{"formula": "CsFePaN3", "sg": "P21/m", "xc": "DFT-r2SCAN", "size of the spin moment per iron atom with spin-orbit interaction included [Bohr magnetons]": 2.21}
{"formula": "TbAu2Si2", "sg": "No. 139", "xc": "DFT-r2SCAN", "number of electrons in occupied 5d states per Tb atom": 2.3, "occupied Tb 5d band center relative to the Fermi level [eV]": -3.08, "number of electrons in occupied 5d states per Au atom": 9.6, "occupied Au 5d band center relative to the Fermi level [eV]": -5.91, "number of electrons in occupied 3p states per Si atom": 3.1, "occupied Si 3p band center relative to the Fermi level [eV]": -4.39}
{"formula": "MgZrZn17", "sg": "No. 160", "xc": "DFT-r2SCAN", "imaginary part of the dielectric constant due to interband transitions at 3 eV": 23, "imaginary part of the dielectric constant due to interband transitions at 5 eV": 4.1}
{"formula": "Cs2K3NaBr6", "sg": "No. 12", "xc": "DFT-HSE06", "calculated min. direct gap [eV]": 5.40, "calculated band gap including spin-orbit coupling [eV]": 5.24, "calculated lowest direct energy gap with spin–orbit effects [eV]": 5.24}
{"formula": "TlSc(SO4)2", "sg": "C2/m", "xc": "r²SCAN shifted to the HSE06 gap", "n (E ∥ b, λ = 589 nm)": 1.68, "index of refraction at 589 nm along a principal axis tilted 17° from a": 1.68, "refractive index at 589 nm at 21° to the c axis": 1.70}
{"formula": "CuGe2As3", "sg": "No. 44", "xc": "DFT-r2SCAN", "imaginary part of the dielectric constant due to interband transitions at 0.5 eV": 7.5, "imaginary part of the dielectric constant due to interband transitions at 0.75 eV": 6.9, "imaginary part of the dielectric constant due to interband transitions at 1 eV": 7.3, "imaginary part of the dielectric constant due to interband transitions at 1.25 eV": 9.3, "imaginary part of the dielectric constant due to interband transitions at 1.5 eV": 14, "imaginary part of the dielectric constant due to interband transitions at 2 eV": 11}
{"formula": "HfNi4As2", "sg": "No. 136", "xc": "DFT-r2SCAN", "number of electrons in occupied 5d states per Hf atom": 3.2, "occupied Hf 5d band center relative to the Fermi level [eV]": -3.26, "number of electrons in occupied 3d states per Ni atom": 8.9, "occupied Ni 3d band center relative to the Fermi level [eV]": -2.11, "number of electrons in occupied 4s states per As atom": 1.5, "occupied As 4s band center relative to the Fermi level [eV]": -12.98}
{"formula": "C24H30N8O6S2", "sg": "No. 2", "xc": "r²SCAN+rVV10", "effective hole mass along a direction 3° from the a axis [mₑ]": 8.5, "effective hole mass at 6 degrees from the direction perpendicular to the a–c plane [mₑ]": 40}
{"formula": "Sr2MgBi2", "sg": "Cmc21", "xc": "r²SCAN + spin-orbit coupling", "SOC-induced valence-band spin splitting [meV]": 56, "spin-splitting coefficient α_VB [eV Å]": 1.4, "energy separation of the spin-split conduction bands [meV]": 5, "k-linear conduction-band spin-splitting coefficient [eV Å]": 0.39}
{"formula": "C10H8I3InO2", "sg": "No. 2", "xc": "r²SCAN+rVV10", "ΔH_f [eV/atom]": -0.20}
{"formula": "BiCr2WO8", "sg": "No. 65", "xc": "r²SCAN+U", "volume per atom [A^3/atom]": 11.4}
{"formula": "Ag2NiF5", "sg": "No. 55", "xc": "DFT-HSE06", "maximum magnitude of the atomic-sphere moment μ(Ni) [Bohr magnetons]": 1.77, "maximum magnitude of the atomic-sphere moment μ(Ag) [Bohr magnetons]": 0.33, "maximum magnitude of the atomic-sphere moment μ(F) [Bohr magnetons]": 0.20}
{"formula": "Fr2AgPuBr6", "sg": "No. 225", "xc": "r²SCAN+rVV10", "ΔH_f [eV/atom]": -1.71}
{"formula": "NaPb2MoF8", "sg": "P2/m", "xc": "r²SCAN+U", "m*_h (∥ [101]) [mₑ]": 1.4, "hole effective mass at 15° from [10−1] [mₑ]": 11, "m_h* along b [mₑ]": 35}
{"formula": "Nd3B2N4", "sg": "Immm", "xc": "DFT-r2SCAN", "ħω_p [eV]": 2.86, "RMS Fermi velocity [×10⁵ m/s]": 6.27, "ρ·λ [×10⁻¹⁶ Ω m²]": 39.2, "minimum plasma energy ħω_p [eV]": 2.04, "max. plasma freq. [eV]": 3.21, "resistivity–mean free path product along the best axis [×10⁻¹⁶ Ω m²]": 31.0}
{"formula": "FePdPt2O6", "sg": "Cmmm", "xc": "r²SCAN+U", "K/μ": 2.84, "longitudinal sound velocity v_L [km s⁻¹]": 5.74, "transverse elastic wave velocity v_t [km s⁻¹]": 2.81, "Debye-averaged speed of sound [km s⁻¹]": 3.16, "Debye temperature [K]": 420, "minimal lattice thermal conductivity (k_min) [W/(m K)]": 1.3}
{"formula": "La2HCl3", "sg": "No. 12", "xc": "r²SCAN+rVV10", "magnetic moment per atom [μB/atom]": 0.00}
{"formula": "KPuO(PO4)", "sg": "C2/c", "xc": "r²SCAN shifted to the HSE06 gap", "calculated blueshift of the absorption onset from the bandgap [eV]": 0.39, "E_onset (direct absorption, α = 10/μm) [eV]": 3.22, "α_dir(589 nm) [per μm]": 0.00, "ideal solar conversion efficiency of a 0.5 micron thick PV cell without phonon-assisted absorption [%]": 3.5}
{"formula": "SmTbGeCl2", "sg": "No. 156", "xc": "r²SCAN+rVV10 shifted to the HSE06 gap", "ordinary index n_o at 589 nm (E ⊥ c)": 1.68, "refractive index along the c axis at 589 nm": 3.15}
{"formula": "MgRh3B", "sg": "No. 221", "xc": "DFT-r2SCAN", "ΔH_f [eV/atom]": -0.41}
{"formula": "Cs3NpBr6", "sg": "P21/c", "xc": "r²SCAN+U", "μ_0M_s [T]": 0.10}
{"formula": "GdBiF6", "sg": "No. 38", "xc": "r²SCAN + spin-orbit coupling", "total spin magnetisation (μ₀M_spin) [T]": 0.78}
{"formula": "CrPaTaO6", "sg": "No. 15", "xc": "r²SCAN+U", "μ_0M_s [T]": 0.38}
{"formula": "Tl6PaCl12", "sg": "No. 148", "xc": "r²SCAN+rVV10", "N(E_F) including spin-orbit coupling [per eV per atom]": 0.59}
{"formula": "LaNiCuAs2", "sg": "No. 119", "xc": "DFT-r2SCAN", "⟨V_Bader⟩(La) [Å³]": 21.8, "⟨V_Bader⟩(Ni) [Å³]": 13.3, "⟨V_Bader⟩(Cu) [Å³]": 12.7, "⟨V_Bader⟩(As) [Å³]": 21.2}
{"formula": "Y3Cu3Si", "sg": "No. 12", "xc": "DFT-r2SCAN", "CIELAB lightness": 76, "CIE 1976 a* coordinate": 2, "b*": 10, "chroma C*": 10}
{"formula": "Ba2MgBiSb", "sg": "Cmc21", "xc": "r²SCAN+rVV10", "valence-band separation E_v1 − E_v2 [eV]": 0.02}
{"formula": "ScCo2Al", "sg": "Pmma", "xc": "DFT-r2SCAN", "product of resistivity and electron mean free path along the least favourable axis [×10⁻¹⁶ Ω m²]": 28.2, "charge-current spin polarization P_j [%]": 38}
{"formula": "Cu5Si", "sg": "No. 189", "xc": "DFT-r2SCAN", "bulk modulus [GPa]": 167}
{"formula": "AgMgIrF6", "sg": "No. 163", "xc": "r²SCAN shifted to the HSE06 gap + spin-orbit coupling", "long-wavelength refractive index": 1.60, "electronic part of the relative permittivity (ε_el)": 2.55, "n(589 nm)": 1.62, "birefringence in the long-wavelength limit": 0.020, "birefringence Δn at 589 nm": 0.019, "V_d": 42}
{"formula": "GdC2", "sg": "No. 139", "xc": "DFT-r2SCAN", "imaginary part of the dielectric constant due to interband transitions at 3 eV": 0.96, "imaginary part of the dielectric constant due to interband transitions at 5 eV": 2.5}
{"formula": "Mn2NiPd5", "sg": "No. 139", "xc": "DFT-r2SCAN", "σ_abs/V for a small spherical nanoparticle in water at λ = 400–700 nm [μm²/μm³]": 14, "σ_abs/V for a small spherical nanoparticle in water at λ = 700–1350 nm [μm²/μm³]": 5.9}